Simulation summary

## the gas-phase silylation TaBr5 + SiH4 → Ta(SiH3)Br4 + HBr
transition-state theory with Eckart tunneling on ωB97M-V//ωB97X-D3(BJ) results
remark: not checked against measurements
common logarithm of the high-pressure limiting rate coefficient in cm³ molecule⁻¹ s⁻¹ at 100 °C: -31.4
common logarithm of the high-pressure limiting rate coefficient in cm³ molecule⁻¹ s⁻¹ at 200 °C: -27.4
common logarithm of the high-pressure limiting rate coefficient in cm³ molecule⁻¹ s⁻¹ at 300 °C: -24.7
common logarithm of the high-pressure limiting rate coefficient in cm³ molecule⁻¹ s⁻¹ at 400 °C: -22.8

## bare W(110), reaction Mo(NMe2)4 → Mo(NMe2)3* + NMe2* (Mo(NMe2)4 = tetrakis(dimethylamido)molybdenum) at a full inhibitor layer of acetic acid (bound by AcOH → C2H3O2* + ½ H2; 7.4 per nm²), less one molecule per cell,, 1.48 nm² cell, gas at 10 Pa
transition-state theory on rev-vdW-DF2//r2SCAN+rVV10 results
remark: not checked against measurements; from a constrained structure, not a true saddle; the inhibitors move aside, over an unknown barrier; with estimated vibrations
log10 of the first-order rate constant for reaction of the adsorbed species, in s⁻¹, at 250 °C: -33.3

## a-InGaO (In:Ga = 1:1), Ga atom (bonded to 4 O; 3.57 Å from the defect) at interstitial H (charge +1; as a hydroxyl; nearest metals Ga at 2.5 Å, Ga at 2.7 Å, In at 2.7 Å, In at 2.7 Å and Ga at 2.8 Å)
r2SCAN results
remark: not checked against measurements; a learned potential made the glass; without the cell's charged background, about 0.2 eV higher per unit of positive charge; with the core hole its sign may differ
Ga 1s BE shift (initial state only) vs. mean Ga BE of the defect-free film: 0.08 eV
Ga 1s BE shift (initial state only, same atom, defective minus pristine): 0.07 eV

## fragmentation of a free SeO molecule into atomic selenium and the O⁻ anion upon electron capture
ωB97M-V//ωB97X-D3(BJ) results
remark: not checked against measurements
thermodynamic threshold (T = 0 K): 2.81 eV